## FeGa (space group No. 166), double counting: fixed, kelvin: 600
r2SCAN+DMFT at 600 K with a fixed double counting, paramagnetic results
energy gap from paramagnetic DMFT: 0.0 eV
maximum persistent local moment μ_loc (one Cartesian component, paramagnetic DMFT): 1.67 Bohr magnetons
max. local √⟨m_z²⟩ (DMFT): 2.26 Bohr magnetons

## S3V (space group No. 11), double counting: following, kelvin: 600
r2SCAN+DMFT at 600 K, paramagnetic results
energy gap from paramagnetic DMFT: 0.0 eV
maximum persistent local moment μ_loc (one Cartesian component, paramagnetic DMFT): 0.96 Bohr magnetons
max. local √⟨m_z²⟩ (DMFT): 1.86 Bohr magnetons